formula, case, method, remark, result
amorphous In-Ga-Zn oxide (In:Ga:Zn = 5:1:6), "random O atom, defect-free", r2SCAN with half a core hole, such values missed their lab check; a learned potential made the glass, "O K-edge XAS centroid (528–548 eV, 1 eV broadening, calibrated to the measured ZnO peak), averaged over the 10 sites bonded to 3 In and 1 Zn 538.43 eV; center of gravity of the O K-edge absorption from 528 to 548 eV (mean of the 3 sites coordinated to 4 In, 1 eV broadening, energy scale calibrated to the measured ZnO peak) 538.44 eV; 5-site mean of the normalised first moment M_1/M_0 of the O K-edge XAS for absorbers bonded to 1 In, 1 Ga and 2 Zn (528–548 eV integration window, 1 eV broadening, calibrated against the measured ZnO peak) 538.81 eV; O K-edge XAS centroid (528–548 eV, 1 eV broadening, calibrated to the measured ZnO peak), averaged over the 3 sites bonded to 1 In and 2 Zn 538.53 eV; O K-edge XAS centroid (528–548 eV, 1 eV broadening, calibrated to the measured ZnO peak), averaged over the 7 sites bonded to 1 In and 3 Zn 538.75 eV; center of gravity of the O K-edge absorption from 528 to 548 eV (mean of the 3 sites coordinated to 4 Zn, 1 eV broadening, energy scale calibrated to the measured ZnO peak) 538.91 eV"
reduced-density amorphous InGaZnO4 (ρ = 5.53 g cm⁻³), O atom (of those within 4 Å) whose 1s level changes most at an O vacancy (charge 0), r2SCAN with half a core hole, such values missed their lab check; a learned potential made the glass; some sites may ionize in a larger cell; some sites include a lasting rearrangement of the glass, "O K-edge XAS centroid (528–548 eV, 1 eV broadening, calibrated to the measured ZnO peak), averaged over the 5 sites bonded to 2 Ga and 1 Zn 539.15 eV; O K-edge XAS centroid (528–548 eV, 1 eV broadening, calibrated to the measured ZnO peak), averaged over the 5 sites bonded to 2 In and 1 Ga 538.52 eV; O K-edge XAS centroid (528–548 eV, 1 eV broadening, calibrated to the measured ZnO peak), averaged over the 4 sites bonded to 1 In and 2 Ga 539.05 eV; 7-site mean of the normalised first moment M_1/M_0 of the O K-edge XAS for absorbers bonded to 1 In, 1 Ga and 1 Zn (528–548 eV integration window, 1 eV broadening, calibrated against the measured ZnO peak) 538.81 eV; O K-edge XAS onset shift vs. the same atom without the defect (mean of 32 sites) -0.38 eV; ΔE_onset (O K-edge XAS, same atom with defect minus without, min over 32 sites) -1.44 eV"
amorphous In-Ga-Zn oxide (In:Ga:Zn = 2:1:2), "random O atom, defect-free", r2SCAN with a full core hole, such values missed their lab check; a learned potential made the glass, "O K-edge XAS centroid (528–548 eV, 1 eV broadening, calibrated to the measured ZnO peak), averaged over the 3 sites bonded to 2 In and 2 Ga 538.45 eV; 5-site mean of the normalised first moment M_1/M_0 of the O K-edge XAS for absorbers bonded to 2 In, 1 Ga and 1 Zn (528–548 eV integration window, 1 eV broadening, calibrated against the measured ZnO peak) 538.50 eV; O K-edge XAS centroid (528–548 eV, 1 eV broadening, calibrated to the measured ZnO peak), averaged over the 8 sites bonded to 2 In and 2 Zn 538.38 eV; O K-edge XAS centroid (528–548 eV, 1 eV broadening, calibrated to the measured ZnO peak), averaged over the 7 sites bonded to 3 In and 1 Zn 538.27 eV; 6-site mean of the normalised first moment M_1/M_0 of the O K-edge XAS for absorbers bonded to 1 In, 1 Ga and 1 Zn (528–548 eV integration window, 1 eV broadening, calibrated against the measured ZnO peak) 538.48 eV; 3-site mean of the normalised first moment M_1/M_0 of the O K-edge XAS for absorbers bonded to 1 In, 1 Ga and 2 Zn (528–548 eV integration window, 1 eV broadening, calibrated against the measured ZnO peak) 538.60 eV"
amorphous In-Ga-Zn oxide (In:Ga:Zn = 1:4:1), O atom (of those within 4 Å) whose 1s level changes most at an O vacancy (charge +2), LAK with a full core hole on r2SCAN geometries, such values missed their lab check; a learned potential made the glass; most sites include a lasting rearrangement of the glass, "O K-edge XAS centroid (528–548 eV, 1 eV broadening, calibrated to the measured ZnO peak), averaged over the 5 sites bonded to 1 In and 2 Ga 538.60 eV; 3-site mean of the normalised first moment M_1/M_0 of the O K-edge XAS for absorbers bonded to 1 In, 1 Ga and 1 Zn (528–548 eV integration window, 1 eV broadening, calibrated against the measured ZnO peak) 538.39 eV; O K-edge XAS onset shift vs. the same atom without the defect (mean of 34 sites) -0.21 eV; ΔE_onset (O K-edge XAS, same atom with defect minus without, min over 34 sites) -1.46 eV; defect-induced shift of the O K-edge XAS onset for the same atom (highest of 34 sites) 0.51 eV; SD (1σ) of the shift in O K-edge XANES onset energy over 34 sites 0.49 eV"